Task: estimate the rev-vdW-DF2 result for the band of the skeletal bend at N bonded to two C and Hf (mixed with the skeletal bend at Hf bonded to three N and Si; the higher in wavenumber of 2 such; 2 modes per cell) at the reacting site after the step Si-H* + Hf(NEtMe)4 → Si-Hf(NEtMe)3* + HNEtMe on H–Si(100)(2×1) with one Si–H bond per dimer atom (1.2 nm² supercell) (remark: not checked against measurements; the product may have lower forms).
Answer: IR intensity per cell with the field normal to the surface 7.7 km/mol

Task: estimate the PBEsol result for the band of the bend of OH bonded to Si (mixed with the antisymmetric Si-O stretch of O bonded to two Si; the 2nd highest in wavenumber of 3 such; one mode per cell) at the reacting site before the step O-H* + O-SiMe2(NMe2)* → (O)2SiMe2* + HNMe2 (earlier: SiMe2(NMe2)2 binds at O-H and loses NMe2 as HNMe2) on amorphous SiO2 with 4.1 OH per nm² (1.5 nm² cell) (remark: not checked against measurements; one small patch, and a learned potential made the glass).
Answer: IR intensity per cell with the field normal to the surface 53 km/mol

Q: What does r2SCAN+rVV10 give for the band of the umbrella of CH3 bonded to Si (3 modes per cell) at the reacting site after the step N-H* + SiMe3Cl → N-SiMe3* + HCl on β-Si3N4(0001) with 6.0 NH2/nm² and 6.0 NH/nm² (1.5 nm² supercell) (remark: not checked against measurements; the product may have lower forms)?
A: The IR intensity per cell with the field normal to the surface is 21 km/mol.